{"compound": "freestanding (100)-oriented ZrO₂ thin film 12 cation layers thick, cut from the ferroelectric orthorhombic Pca2_1 phase", "system": "uncapped clean surfaces, c-axis polar", "method": "r2SCAN+rVV10", "remark": "not checked against measurements", "average surface M–O_2c bond length [angstrom]": 2.02, "average net atomic charge (Bader) of surface oxygen with 2 cation neighbors [e]": -1.27, "average surface M–O_3c bond length [angstrom]": 2.09, "average net atomic charge (Bader) of surface oxygen with 3 cation neighbors [e]": -1.32, "average surface M–O_4c bond length [angstrom]": 2.24, "average net atomic charge (Bader) of surface oxygen with 4 cation neighbors [e]": -1.35}
{"compound": "gas-phase abstraction Rh(cod)Cp + CH3 → Rh(cyclo[CH2CH2CHCHCH2CHCHCH])Cp + CH4", "system": "cod: 1,5-cyclooctadiene", "method": "r2SCAN-D4//ωB97X-D3(BJ)", "remark": "the same calculation in ωB97M-V missed its lab check on transition metals' reaction enthalpies", "enthalpy change from reactants to products at 298 K [kJ/mol]": -68.0}
{"compound": "(01-12) surface of InF₃", "system": "top In atom (originally bonded to 6 F) carrying 1 CO, 1.17 nm² slab cell", "method": "r2SCAN+rVV10", "Bader charge of the In atom [e]": 2.22, "net Bader charge of all ligands [e]": 0.07, "outward displacement Δz of the indium atom [angstrom]": 0.12, "minimum bond length of the In atom to the surface [angstrom]": 2.09, "residual coordination number of the In atom to the surface": 6}
{"compound": "single oxygen vacancy with 2 extra H near the amorphous SiO₂/amorphous InGaZnO₄ heterointerface (model 2)", "system": "2.3 Å deep in a-InGaZnO₄, measured from interface 1", "method": "TASK", "remark": "one site in one model; one charge is only metastable; the glass itself may hold the carrier; the passivant doesn't stay bonded at the defect; the defect moves or rebonds away from this site; an unsure charge correction; its depth differs with its charge; the same calculation in HSE06 missed its lab check", "+4/+2 trap level above the valence band edge of amorphous InGaZnO₄ [eV]": 2.55}
{"compound": "bare rutile SnO2(110)", "system": "ordered monolayer of the thiol C12H26S (R-SH → RS* + H*, R = dodecyl, H* on a surface anion), grafting density 3.11 molecules/nm², 2 per simulation cell", "method": "rev-vdW-DF2", "remark": "this kind of calculation missed its lab check; sensitive to the slab's thickness; such changes were mostly too negative", "ΔΦ (vacuum level shift, no band bending) [eV]": -1.43}
{"compound": "Nb(110) with 3.3 Cl per nm² on its terrace", "system": "etch step *NbCl2 + *Cl → NbCl3(g) (the Nb is an adatom, and takes Cl from the terrace), 1.23 nm² cell", "method": "r2SCAN+rVV10", "Bader charge of the reacting Cl atom in the activated complex [e]": -0.73}
{"compound": "platinum", "space_group": "Fm-3m", "system": "As_Pt at the ISF on the (111) plane", "method": "PBEsol on r2SCAN geometries", "remark": "not checked against measurements; a lower structure may be missing; may be too low, as whole planes slid", "ΔE_seg (site adjacent to the fault plane, nearest position, negative = segregation favored) [eV]": -0.499}
{"compound": "Ru (0001), bare", "system": "reaction [C5H7O2]* + CoCp(CO)2 → [C5H7O2]Co(C5H5)(CO)* + CO (CoCp(CO)2 = dicarbonyl(cyclopentadienyl)cobalt) at a full inhibitor layer of acetylacetone (enol) (bound by Hacac → C5H7O2* + ½ H2; 2.5 per nm²), 1.57 nm² periodic slab, gas held at 10 Pa", "method": "transition-state theory on r2SCAN+rVV10", "remark": "not checked against measurements; no saddle was found; the products lie above the transition state; with estimated vibrations", "log10(net TOF / s⁻¹) at 150 °C, without competing reactions": -20.7, "log10(net TOF / s⁻¹) at 250 °C, without competing reactions": -17.0, "log10(net TOF / s⁻¹) at 350 °C, without competing reactions": -14.4}
{"compound": "H-passivated Ge(001)-(2×1) with +1.5% biaxial in-plane strain", "system": "reaction H* + H* → H2(g) (recombinative desorption) at neighbouring atoms of two dimers in one row (Ge-H and Ge-H), in-plane supercell area 2.64 nm²", "method": "RPBE//r2SCAN+rVV10", "remark": "r2SCAN+rVV10 missed its lab check on barriers", "reaction barrier [eV]": 1.44, "backward barrier from the adsorbed products [eV]": 0.16}
{"compound": "beta-Ga2O3", "space_group": "C2/m", "system": "N on O's site next to N on O's site, charge -1, spin 1/2, on the O site with 3 Ga at a mean 1.87 Å and the O site with 3 Ga at a mean 1.87 Å, about C2h symmetry, nucleus: O with 3 Ga at 1.83 to 1.97 Å, 2.95 Å from the atom with the most spin, mean of 4 alike", "method": "HSE06", "remark": "this charge is never the stable one", "Fermi contact hyperfine coupling a_iso of ¹⁷O [MHz]": -1.04, "¹⁷O axial hyperfine parameter b with A∥ = a + 2b [MHz]": -1.01, "nuclear quadrupole coupling constant of ¹⁷O [MHz]": 5.08, "EFG asymmetry parameter η": 0.46, "integrated spin magnetization in the atom's Voronoi volume [electrons]": 0.004, "p contribution to the site's PAW-sphere spin magnetisation [electrons]": 0.004}
{"compound": "Ti2AlN", "space_group": "P63/mmc", "system": "interstitial W", "method": "r2SCAN", "remark": "not checked against measurements; a lower, disordered structure isn't counted", "solution energy of W relative to bulk W [eV]": 3.78}
{"compound": "4H-carborundum", "system": "Fe-on-C substitution, 4H, C k site, charge state +2, 2 unpaired electrons, off-site Fe, free-carrier scattering neglected, defect concentration 1×10²⁰ cm⁻³, directionally averaged", "method": "r2SCAN + T-matrix and Boltzmann transport", "remark": "this method missed its lab check on dopants that give free carriers; the defect's scattering is probably a little low; leaves out scattering by the defect's spin or reorientation; may not be converged in the phonon mesh", "relative reduction in κ_ph (300 K) [%]": 63, "defect-induced thermal resistivity at room temperature [m K/kW]": 4.0}
{"compound": "second transition state in the aqueous cleavage of the Sn-N bond of Sn(OH)3-NHSn(OH)3 (a cluster model of the oxidised surface of a nitride of Sn) by F⁻", "system": "3 further explicit waters, etchant at 1 mol/L, a path on which the metal first binds the new group; at this point: Sn-N breaks", "method": "B3LYP-D4/C-PCM", "length of the Sn–N bond to the leaving group [angstrom]": 3.536, "absolute value of the imaginary frequency [cm^-1]": 58}
{"compound": "reaction Pt(Cp)* → Pt(cyclo[CCHCHCHCH])* + H* on Si-terminated PtSi(011) (axes b < a < c)", "method": "harmonic transition-state theory on r2SCAN+rVV10//rev-vdW-DF2", "remark": "the same calculation in rev-vdW-DF2 missed its lab check on barriers; the barrier may be too low, as DFT didn't follow the whole path", "decadic logarithm of the forward rate coefficient in s⁻¹ at 200 °C": 6.0, "decadic logarithm of the forward rate coefficient in s⁻¹ at 300 °C": 7.4, "decadic logarithm of the forward rate coefficient in s⁻¹ at 400 °C": 8.3, "log₁₀(k_−1/s⁻¹), reverse step, per site with θ = 1 for each reacting adsorbate, T = 300 °C": 2.9}
{"compound": "dissociation of adsorbed Cp into adsorbed cyclo[CCHCHCHCH] and an adsorbed H atom on the Si-terminated Mo₃Si(110) surface", "method": "RPBE//rev-vdW-DF2", "remark": "not checked against measurements", "ΔE_rxn (species adsorbed separately) [eV]": 0.26}
{"compound": "gaseous AuCl(PF3)", "method": "PBE0-D3(BJ)", "μ [D]": 4.15, "highest occupied molecular orbital eigenvalue, ε_HOMO [eV]": -8.21, "calculated ΔE_HOMO-LUMO [eV]": 6.49, "E_ZPE [kJ/mol]": 31.7, "standard entropy S° at 298 K [J/(mol K)]": 365, "harmonic IR peak position of the most intense band [cm^-1]": 931}